compound  space group  case  functional  remark  result
CoCuAl  I4mm, no. 107  -  HSE06  -  electronic density of states near the Fermi level (within about 0.2 eV) 0.272 states/eV per atom; Fermi velocity averaged over the Fermi surface 7.334 10⁵ m/s
WNiCoCu  F-43m, no. 216  in the WRhCoCu lattice  r2SCAN  doubtful  electronic density of states near the Fermi level (within about 0.2 eV) 0.359 states/eV per atom; maximum local spin moment 1.601 μ_B
rock-salt HfN  Fm-3m  -  r2SCAN+SOC  -  electronic density of states near the Fermi level (within about 0.2 eV) 0.287 states/eV per atom; Fermi velocity averaged over the Fermi surface 11.11 10⁵ m/s
Ta3MgN  Cmcm  -  r2SCAN  -  electronic density of states near the Fermi level (within about 0.2 eV) 0.301 states/eV per atom
MnCo2Pd4Pt  Fmm2, no. 42  -  v2-sregTM  -  electronic density of states near the Fermi level (within about 0.2 eV) 0.698 states/eV per atom; spin polarization near EF -57.53 %; maximum local spin moment 3.875 μ_B
Y2C electride  R-3m  +1.5% biaxial strain in the (10-10) plane, other dimensions held  SCAN  -  electronic density of states near the Fermi level (within about 0.2 eV) 0.787 states/eV per atom; Fermi velocity averaged over the Fermi surface 2.237 10⁵ m/s
fcc copper  -  uniaxially strained by +1.5% along [001]  WC  -  electronic density of states near the Fermi level (within about 0.2 eV) 0.293 states/eV per atom; Fermi velocity averaged over the Fermi surface 11.15 10⁵ m/s
Mo2VSi2  P4/mbm, no. 127  -  LDA  -  electronic density of states near the Fermi level (within about 0.2 eV) 0.856 states/eV per atom
MgTaCu4  F-43m, no. 216  biaxially strained by +0.75% in the (001) plane  SCAN+rVV10  -  electronic density of states near the Fermi level (within about 0.2 eV) 0.604 states/eV per atom
A-type Eu2O3  P-3m1  -  TM  -  electronic density of states near the Fermi level (within about 0.2 eV) 1.319 states/eV per atom; spin polarization near EF 100 %; maximum local spin moment 5.950 μ_B
CdAuSn  F-43m  -  AM05  -  electronic density of states near the Fermi level (within about 0.2 eV) 0.308 states/eV per atom; Fermi velocity averaged over the Fermi surface 11.09 10⁵ m/s
Sr6ZnIn  Cmmm, no. 65  -  HSE06  -  electronic density of states near the Fermi level (within about 0.2 eV) 0.580 states/eV per atom
BaAu2AlGa  Pmm2, no. 25  +2.4% shear deformation between [010] and [001]  r2SCAN  -  electronic density of states near the Fermi level (within about 0.2 eV) 0.555 states/eV per atom; elastic strain energy 1.124 meV atom⁻¹; shearing stress (τ) 0.643 GPa
Ba4Mg3Li  P4/mmm  -  rMS-RPBEl  -  electronic density of states near the Fermi level (within about 0.2 eV) 0.998 states/eV per atom
CaAu4As2  R-3m, no. 166  in the CaAu4Sb2 lattice  HSE06  -  electronic density of states near the Fermi level (within about 0.2 eV) 0.094 states/eV per atom
Hf2Ir2Zn  P4/mbm, no. 127  -  TM  -  electronic density of states near the Fermi level (within about 0.2 eV) 0.697 states/eV per atom